Calculated properties

RPBE on r2SCAN geometries gives Cu on Ru's site in amorphous Ru50Ta50 (mean over sites) (remark: not checked against measurements; a learned potential made the glass; only 2 sites gave a value) a substitution energy (against bulk Cu and bulk Ru) of 0.40 eV.
ωB97M-V//ωB97X-D3(BJ) predicts that the gas-phase protolysis Mo(N(CH3)2)4 + HCl → Mo(N(CH3)2)3Cl + HN(CH3)2 (remark: this method missed its lab check on activation energies) has an activation enthalpy at 298 K (from separated reactants, singlet path) of -6.7 kJ/mol.
HSE06 hybrid DFT gives a near-interface Si dangling bond with three C back-bonds at SiO2/4H-SiC(11-20) (0.8 Å into the 4H-SiC from interface 1) (remark: one site in one model; this method failed its lab check) a transition level above valence band of 4H-SiC (+1/0) of 1.57 eV and a transition level above valence band of 4H-SiC (0/-1) of 2.82 eV.
r2SCAN+rVV10 predicts that polar orthorhombic (Pca21) ZrO2 with Y on 12.5% of the cation sites and compensating vacancies on 3.12% of the O sites, with the dopants filling adjacent cation planes in turn, normal to the polar phase's c axis (stress-free, Zr28Y4O62 cell, single domain, axis 1 the long one and 3 along the polarization as counted from fluorite) (remark: the polar phase is strongly distorted) has a clamped-ion elastic constant C33 of 434 GPa.